Simulation summary

According to r²SCAN+U+rVV10, Cu2OF2 (space group Fddd, orthorhombic) has a shear modulus of 16 GPa and a Young's modulus of 42 GPa.

According to DFT (r2SCAN), FeNi2Sn3 (space group Cmmm) has a min(E_non-FM) − EFM of -104 meV per magnetic atom.

According to r²SCAN+rVV10, BiAl3Te3 (space group Cm, monoclinic) has an atomic volume of 31.4 Å³ per atom.

According to DFT (r2SCAN), K3Na(SeS)(CO3) (space group P31m, trigonal) has a mass per unit volume of 2.35 g/cm3, a decomposition energy ΔEd (compound minus competing phases) of 32 meV atom⁻¹ and a cohesive energy per atom of 4.08 eV atom⁻¹.

According to r²SCAN+rVV10, Pt2Se (space group P212121, orthorhombic) (no spin) has a mass per unit volume of 14.01 g/cm3, a cohesive energy per atom of 5.04 eV atom⁻¹ and a DOS at EF of 0.354 per eV per atom.

According to DFT (r2SCAN), Ti2RhCu2Ge2Si2 (space group P212121) has an enthalpy of formation of -0.37 eV atom⁻¹.

At the DFT (r2SCAN) level, SrAgNbO4 (space group Pmc21, orthorhombic) shows an enthalpy of formation of -2.50 eV atom⁻¹.

At the DFT (r2SCAN) level, CaFe2ScN3 (space group Pmmn, orthorhombic) shows a largest local moment of 2.75 μB, a magnetic polarization J of 0.00 T and a min(E_non-FM) − EFM of -279 meV per magnetic atom.

At the hybrid DFT (HSE06) level, RbNaCoMnSe3 (space group P212121, orthorhombic) shows a net spin moment of 0.00 μB/atom.

According to r²SCAN+rVV10, Cr2RuS5 (space group P-1, triclinic) has an enthalpy of formation of -0.76 eV atom⁻¹.

At the DFT (r2SCAN) level, Co2NiSi (space group I-4m2, tetragonal) shows a mass per unit volume of 8.09 g/cm3, a decomposition energy ΔEd (compound minus competing phases) of 75 meV atom⁻¹, a cohesive energy per atom of 4.94 eV atom⁻¹ and a DOS at EF of 0.73 per eV per atom.

At the hybrid DFT (HSE06) level, CuZn2GaS4 (space group I-4) shows a calculated bandgap of 2.52 eV.

According to DFT (r2SCAN), Sc3In2N5 (space group I4/mmm, tetragonal) has a calculated minimum direct band gap of 0.76 eV.

At the DFT (r2SCAN) level, ThZr3Pt4 (space group Pmm2, orthorhombic) shows a mass per unit volume of 12.98 g/cm3, a decomposition energy ΔEd (compound minus competing phases) of 48 meV atom⁻¹, a cohesive energy per atom of 6.90 eV atom⁻¹ and a DOS at EF of 0.53 per eV per atom.

At the hybrid DFT (HSE06) level, TaVO3F4 (space group Cc, monoclinic) shows a calculated bandgap of 4.74 eV.

According to r²SCAN+rVV10, BiSbF (space group P21/m, monoclinic) has a mass per unit volume of 7.48 g/cm3, a decomposition energy ΔEd (compound minus competing phases) of 116 meV atom⁻¹, a cohesive energy per atom of 3.15 eV atom⁻¹ and a DOS at EF of 0.02 per eV per atom.

According to DFT (r2SCAN), Bi2MnSnS6 (space group C2/m, monoclinic) has an atomic volume of 23.9 Å³ per atom.

According to DFT (r2SCAN), Sr2Ge2Si (space group Cmcm, orthorhombic) has an enthalpy of formation of -0.55 eV atom⁻¹.

According to DFT (r2SCAN), Nb15Fe16Sb16 (space group I-43m, cubic) (remark: the magnetic order is undecided) has a net spin moment of 0.00 μB/atom.

At the r²SCAN+U level, MnNbO4 (space group I41md, tetragonal) shows a net spin moment of 0.67 μB/atom.

At the DFT (r2SCAN) level, CaVO3 (space group P21/m, monoclinic) shows a mass per unit volume of 3.17 g/cm3 and a cohesive energy per atom of 6.03 eV atom⁻¹. In experiments on CaVO3 (perovskite type, Pnma), the density is 4.291 g/cm³ (X-ray cell volume).

At the DFT (r2SCAN) level, Ag2Nb2S5 (space group Pnma, orthorhombic) shows a calculated bandgap of 0.33 eV.

According to DFT (r2SCAN), GdSc3O6 (space group P63/m, hexagonal) has an atomic volume of 13.0 Å³ per atom.

At the DFT (r2SCAN) level, Sr4SnO5 (space group P4/nmm, tetragonal) shows a mass per unit volume of 5.16 g/cm3, a decomposition energy ΔEd (compound minus competing phases) of 75 meV atom⁻¹ and a cohesive energy per atom of 5.10 eV atom⁻¹.